Simulation summary

1. CoIr₉Ru₂ (P4/mmm), under biaxial strain of +2.4% in the (001) plane, other dimensions fixed: DFT-PBEsol (remark: doubtful) net spin moment 0.07 Bohr magnetons per atom
2. Cu2SnS2Te (Imm2): DFT-r2SCAN volume per atom 22.6 Å3/atom